{"compound": "potassium disulfate", "space_group": "Cm, #8", "measured": "K2S2O7 (C2/c): formation enthalpy = -1.8718 eV/atom (298 K)", "method": "GGA-PBE", "heat of formation [eV atom⁻¹]": -1.6}
{"compound": "K2Mn3V2O8(OH)2", "space_group": "C2/m", "method": "r²SCAN+U", "total magnetic moment per atom [μB per atom]": 0.0}
{"compound": "PtPbO₂", "space_group": "Imma, #74", "method": "HSE06", "calculated Eg (direct) [eV]": 1.05, "mass per unit volume [g cm⁻³]": 11.72, "energy above the convex hull of competing phases [meV atom⁻¹]": -33}
{"compound": "Sn₄Pt₃", "space_group": "P6₃/mmc, #194", "method": "r²SCAN", "total magnetic moment per atom [μB per atom]": 0.0}